| compound | space group | theory | result |
|---|---|---|---|
| rhombohedral Al8WHf3 | R3m, #160 | r2SCAN | mean Bader charge (Hf) 0.99 e; mean Bader charge (W) -0.97 e; mean Bader charge (Al) -0.25 e |
| monoclinic UAg2Ca2S6 | C2/m, #12 | r²SCAN+rVV10 | field gradient Vzz (Ag) -9.67 ×10²¹ V/m²; field gradient's asymmetry (Ag) 0.63; field gradient Vzz (Ca) 1.19 ×10²¹ V/m²; field gradient's asymmetry (Ca) 0.55; quadrupole coupling size (Ca) 1.17 MHz; highest NQR line (Ca) 0.243 MHz |